Fe₂LaAsN (102) [Cmcm, #63]
functional: r2SCAN
workfunction: 3.35 eV

CaAl2Ge2 [I4/mmm], (116) surface, slab: large
functional: RPBE
ΔE_O (RPBE): -1.81 eV

Ga₄CdAs₄S [R3m, #160]
functional: evGW0 from r2SCAN
evGW0 direct band gap: 1.51 eV

LaSbS₃ [P2₁/c, #14]
functional: r2SCAN+rVV10
compression modulus: 30 GPa

Rb₂SnO₆H₆ [R3̄, #148]
functional: r2SCAN+rVV10
volume: 11.0 Å3/atom

CaThNb2O8 [C2]
functional: HSE06
theoretical minimum direct band gap: 5.50 eV

Al₃Fe₄Si [P4/mmm, #123], NSP calculation
functional: r2SCAN
theoretical bandgap energy: 0.00 eV

Rb₂GeF₆ [P3̄m1, #164]
functional: r2SCAN
E_form: -3.00 eV/atom

GaCo₄Mn₃ [R3̄m, #166]
functional: r2SCAN
ρ_calc: 8.31 g/cm3
energy above the convex hull of competing phases: 28 meV/atom
crystal binding energy relative to isolated atoms: 4.11 eV/atom
density of states at the Fermi level: 0.39 per eV per atom

Pa2AuZn3 [Fmmm]
functional: r2SCAN
largest atomic magnetic moment: 0.80 μB
magnetization: 0.19 T
absolute DOS spin polarization at E_F: 9 %
energy by which FM order is favored over the best competing order: 12 meV per magnetic atom

Zn₄CdTeSe₄ [I4̄m2, #119]
functional: r2SCAN+rVV10
ρ_calc: 5.51 g/cm3
energy above the convex hull of competing phases: 35 meV/atom
crystal binding energy relative to isolated atoms: 2.87 eV/atom

CaPdCu [Imma]
functional: r2SCAN
net spin moment: 0.00 μB per atom

MgSc₂N [P6₃/mmc, #194]
functional: r2SCAN
net spin moment: 0.00 μB per atom

GaHf₃C [Cmcm, #63], phosphorus interstitial defect
functional: r2SCAN
remark: with one C atom pushed out of its site, with the framework broken
E_bind (single P interstitial): -1.05 eV

V₂CuO₆ [P1̄, #2]
functional: HSE06
remark: the magnetic order is undecided
net spin moment: 0.11 μB per atom

SnZnAg₂S₄ (103) [I4̄2m, #121]
functional: r2SCAN+rVV10
surface energy: 0.61 J m⁻²